Calculated properties

Within GGA-PBE, WSSe (R3m, no. 160) (remark: doubtful: it includes the strain energy of another functional's geometry) is found to have a formation energy of -0.67 eV per atom.